Computed values

compound; system; method; remark; vertical charge transition level above the VBM of amorphous HfO₂ (charge +1 → 0) [eV]; E_relax after vertical transition (+1 → 0) [eV]; ΔQ = (Σ m_i ΔR_i²)^½ between charge states +1 and 0 [amu^½ Å]
interstitial O near the a-HfO₂/a-SiO₂ interface; 3.4 Å into the amorphous HfO2 from interface 2, bonded to 2 O at charge +2, bonded to 4 Hf at charge -2; DFT-HSE06; "one site in one model; a metastable level; the glass itself may hold the carrier; its depth differs with its charge; this method missed its lab check; includes rebonding"; 2.74; 2.64; 15.8